Calculated properties

## SrAg$_2$GaF$_8$ (No. 10)
r2SCAN results
E$_f$: -2.5 eV atom⁻¹

## TmSm2Li3Se6 (C2/m, #12)
r2SCAN results
conduction-band effective mass along b: 0.42 m₀
m$_e$*[100]: 0.42 m₀
electron effective mass perpendicular to the ab plane: 0.53 m₀

## La6Au2CO (P21/c)
r2SCAN results
electric field gradient V$_{zz}$ at C: -0.33 ×10²¹ V/m²
EFG asymmetry (C): 0.25
electric field gradient V$_{zz}$ at O: -0.60 ×10²¹ V/m²
EFG asymmetry (O): 0.89
unsigned quadrupole coupling constant (QCC) of O: 0.371 MHz
highest O NQR frequency: 0.100 MHz

## LaBrCl$_2$ (No. 11)
r2SCAN+rVV10 results
electric field gradient V$_{zz}$ at La: -2.99 ×10²¹ V/m²
EFG asymmetry (La): 0.74
unsigned quadrupole coupling constant (QCC) of La: 14.9 MHz
highest La NQR frequency: 3.01 MHz
electric field gradient V$_{zz}$ at Br: -6.87 ×10²¹ V/m²
EFG asymmetry (Br): 0.68

## Cd(OH)Cl (No. 186)
HSE06 results
computed energy band gap: 4.1 eV

## RaGa$_2$Br$_8$ (No. 12)
r2SCAN+rVV10 results
hole effective mass along the b axis: 0.78 m₀
hole effective mass at 7° from [10$\bar{1}$]: 4.2 m₀
hole effective mass at 22° from [101]: 9.5 m₀

## Ac$_2$NBr$_3$ (No. 72)
r2SCAN+rVV10 results
Bader partial charge averaged over Ac sites: 2.09 e
Bader partial charge averaged over N sites: -1.85 e
Bader partial charge averaged over Br sites: -0.78 e

## La2FeZnC (P4/mmm)
r2SCAN results
bare intraband plasma frequency ħω_p: 2.62 eV
lowest unscreened intraband plasma energy over electric-field directions: 1.97 eV
lowest plasmon energy: 12.96 eV
Q$_{LSP}$ (−ε′/ε″) at 633 nm: 0.10
opaque-surface solar absorptance α$_{sol}$: 43 %
visible light transmittance of a 10 nm film: 27 %

## Cu$_6$AlO$_8$Cl (No. 166)
r2SCAN results
nearest-neighbour bond length d(Cu–O): 1.79 angstrom
nearest-neighbour bond length d(Al–O): 2.01 angstrom
nearest-neighbour bond length d(Cu–Cl): 3.08 angstrom

## Mn$_{11}$Si$_5$ (No. 221)
r2SCAN results
bulk modulus B: 214 GPa

## K6Tl3Cl14 (P3)
r2SCAN+rVV10 results
in-plane (ab) electron effective mass: 14 m₀
electron effective mass along the c axis: 46 m₀

## KScP$_2$S$_6$ (No. 43)
r2SCAN+rVV10 results
electron effective mass along the c axis: 5.3 m₀
conduction-band effective mass along b: 6.0 m₀
m$_e$*[100]: 6.3 m₀

## LaNiIr$_2$Al$_4$ (No. 166)
r2SCAN results
nearest-neighbour bond length d(Ni–Al): 2.42 angstrom
nearest-neighbour bond length d(Ir–Al): 2.53 angstrom
nearest-neighbour bond length d(La–Al): 3.19 angstrom

## C12H17IO3 (P21)
r2SCAN+rVV10 results
nearest-neighbour bond length d(H–O): 0.98 angstrom
nearest-neighbour bond length d(C–H): 1.09 angstrom
nearest-neighbour bond length d(C–O): 1.22 angstrom
nearest-neighbour C–C distance: 1.33 angstrom
nearest-neighbour bond length d(C–I): 2.24 angstrom

## TiNb$_3$Al$_2$C$_2$ (No. 156)
r2SCAN results
bare intraband plasma frequency ħω_p: 3.66 eV
lowest unscreened intraband plasma energy over electric-field directions: 1.92 eV
lowest plasmon energy: 19.10 eV
opaque-surface solar absorptance α$_{sol}$: 48 %
visible light transmittance of a 10 nm film: 29 %
energy width ΔE of the hyperbolic window: 0.00 eV

## In$_2$Po$_5$ (No. 12)
r2SCAN+rVV10 results
mean atoms-in-molecules (AIM) basin volume for In: 25.2 Å^3
mean atoms-in-molecules (AIM) basin volume for Po: 41.9 Å^3